First-principles data

With r2SCAN+rVV10, we obtain for a Cl adatom on Ag(110) (remark: not checked against measurements) an adsorption energy from the free atom (negative if bound) of -3.449 eV.
With ωB97M-V//ωB97X-D3(BJ), we obtain for gaseous ScCl3(py) (name: trichloro(pyridine)scandium) a change in the cation's energy on relaxing from the neutral's geometry of -0.89 eV and a change in the anion's energy on relaxing from the neutral's geometry of -0.41 eV.
With HSE06, we obtain for Ga on Sn's site next to Ga on Sn's site in rutile SnO2 (space group P42/mnm) (charge -1, spin 1/2, about Cs symmetry, nucleus: Sn with 6 O at 2.06 to 2.08 Å, 4.68 Å from the atom with the most spin) (remark: the isotropic part lacks core polarization) a principal ¹¹⁹Sn hyperfine value (smallest in size) of 17.8 MHz, a principal ¹¹⁹Sn hyperfine value (middle in size) of 17.9 MHz and a principal ¹¹⁹Sn hyperfine value (largest in size) of 19.4 MHz.
With PBEsol on HSE06 geometries, we obtain for Al on Si's site next to Al on Si's site in 4H-SiC (space group P63mc) (4H polytype, charge 0, spin 1, on the quasi-cubic site of Si and the quasi-cubic site of Si, about Cs symmetry, nucleus: C with 3 Si at 1.86 Å and 1 Al at 1.97 Å, 3.26 Å from the atom with the most spin, mean of 2 alike) (remark: the ground state is unsure; probably depends on the cell's size) an isotropic ¹³C hyperfine coupling a of 1.58 MHz, an axial ¹³C hyperfine coupling b (A∥ = a + 2b) of 2.28 MHz and a net spin on the atom (in its Voronoi cell) of 0.070 electrons.
Calculations on an O atom (neighbours Ga at 2.01 Å (which has 5 O), Ga at 2.03 Å (5 O), In at 2.10 Å (5 O), In at 2.39 Å (6 O)) in amorphous In-Ga-Zn-O (In:Ga:Zn = 2:3:1) (defect-free, quenched sample 8, 1 eV broadening, energy scale calibrated to ZnO's measured peak) with r2SCAN with half a core hole (remark: not checked against measurements; a learned potential made the glass) yield a peak cross-section of the O K-edge absorption (1st of 4 peaks) of 1.34 Mb, a peak cross-section of the O K-edge absorption (2nd of 4 peaks) of 0.95 Mb, a peak cross-section of the O K-edge absorption (3rd of 4 peaks) of 0.83 Mb and a peak cross-section of the O K-edge absorption (4th of 4 peaks) of 0.46 Mb.
With HSE06, we obtain for a regular Si atom (as a self-trapping site) near the interface of amorphous HfO2 on amorphous SiO2 (2.2 Å into the amorphous SiO2 from interface 1, at a site bonded to 4 O) (remark: one site in one model; this method missed its lab check) an isotropic Si-29 hyperfine coupling of the atom with the most spin (charge state -1) of -1485.2 MHz.
Calculations on a Ga atom (bonded to 5 O; to 4 O without the defect; 3.50 Å from the defect) at an O vacancy holding one H (charge -1; as H on metal; the missing O was bonded to 2 Ga and 1 Zn; nearest metals Ga at 1.4 Å, Ga at 1.8 Å, Zn at 2.8 Å, Ga at 3.2 Å and Ga at 3.3 Å) in amorphous gallium-zinc oxide (5:1 Ga:Zn) with r2SCAN (remark: not checked against measurements; a learned potential made the glass; metals trap two of the electrons; without the cell's charged background, about 0.2 eV higher per unit of positive charge; with the core hole its sign may differ) yield an initial-state Ga 1s binding-energy shift (relative to its element's mean in the defect-free film) of -0.18 eV and an initial-state Ga 1s binding-energy shift (relative to the same atom without the defect) of 0.01 eV.
Calculations on a C atom (in CH3; bonded to 3 H, and to Si of the surface) of reacted SiHMe3 (split into C2H7Si (on N and Si) and CH3 (on Si)) on clean β-Si3N4(0001) surface (coverage 0.67 per nm²) with r2SCAN ΔSCF on r2SCAN+rVV10 geometries (remark: its lab check passed, but had no case like this; the surface is metastable, as it has a lower form; other products may be lower) yield a core-level C 1s binding energy (from the vacuum level of the adsorbate-free surface, calibrated to one measured line) of 289.24 eV.